Simulation summary

fluorite-type PtSn2 / PET-OMAD-S (machine-learned potential) (remark: without LO-TO splitting) / highest Γ-point phonon frequency: 142 cm^-1
tetragonal SrHgIn2Ge (I4mm) / r²SCAN (remark: without LO-TO splitting) / highest Γ-point phonon frequency: 185 cm^-1
tetragonal CuGa3P2Te2 (P-4m2) / PET-MAD-S 1.6 (machine-learned potential) (remark: without LO-TO splitting) / highest Γ-point phonon frequency: 349 cm^-1
trigonal Mg2Al2Te4Se (P-3m1), uniaxially strained by +0.5% along [1-100] / r2SCAN+D3(BJ) (remark: without LO-TO splitting) / highest Γ-point phonon frequency: 417 cm^-1